First-principles data

DFT-LDA gives a two-dimensional (2D) nanosheet of rhombohedral V$_2$CAs$_2$ (R$\bar{3}$m) (1 ML) a work function φ of 5.33 eV.

r2SCAN+D3(BJ) gives the (001) surface of MoRu6Al5 (Immm) (12.7 Å film) a work function φ of 4.72 eV.